Calculated properties

1. BaIrO<sub>3</sub> (barium iridate) (P6<sub>3</sub>mc, no. 186), (11-20) surface, slab thickness = 11.4 Å: TASK (remark: doubtful) electron work function 3.90 eV
2. (110) Ta<sub>2</sub>AuAl surface (P4mm, no. 99), slab thickness = 4.0 Å: TASK electron work function 4.28 eV
3. (10-10) Y<sub>3</sub>Bi<sub>2</sub>S surface (P-3m1, no. 164), slab thickness = 14.6 Å: r2SCAN meta-GGA electron work function 3.35 eV
4. Ti3VC2Sb2 (P3m1), (11-20) surface, 8.0 Å film: TM electron work function 4.12 eV
5. Sr<sub>2</sub>Rh, (111)-oriented slab, ≈8 Å thick, Sr → Ca substitution at the outermost Sr sites: r2SCAN meta-GGA electron work function 2.62 eV
6. CoIn<sub>2</sub>, (101)-oriented slab, ≈8 Å thick, Co → Fe substitution at the outermost Co sites: r2SCAN meta-GGA (remark: doubtful: the cells may be in different spin or electronic states, so their differences needn't come from the stated change) electron work function 4.29 eV
7. (100) CaMgCu surface (P4/nmm, no. 129), slab thickness = 12.7 Å: SG4 electron work function 3.18 eV
8. Bi2Te3-type diindium tritelluride, two-dimensional (2D) nanosheet, 3-layer-thick film: rev-vdW-DF2 electron work function 5.45 eV
9. TiNi2 (P63/mmc), (10-10) surface, 12.2 Å film: HSE06 hybrid DFT electron work function 4.04 eV
10. TaTe<sub>5</sub> (Cmcm, no. 63), two-dimensional (2D) nanosheet, 2-layer-thick film: v2-sregTM (remark: doubtful) electron work function 4.16 eV
11. Co4NiAl5 (P4/mmm), (110) surface, 4.0 Å film: DFT-LDA electron work function 4.89 eV
12. (100) CaRuSn surface (P4/nmm, no. 129), slab thickness = 6.8 Å: HSE06 hybrid DFT electron work function 3.58 eV
13. (100) RhCu<sub>2</sub>In surface (I-4m2, no. 119), slab thickness = 3.9 Å: r2SCAN+SOC electron work function 4.36 eV
14. LuCu2Si2 (I4/mmm), (100) surface, 7.7 Å film: r2SCAN+SOC electron work function 4.33 eV
15. (101) Nb<sub>5</sub>Ga<sub>3</sub> surface (I4/mcm, no. 140), slab thickness = 11.3 Å: HSE06 hybrid DFT electron work function 4.01 eV
16. (010) NbVC surface (C2/m, no. 12), slab thickness = 4.5 Å: DFT (PBEsol) electron work function 3.63 eV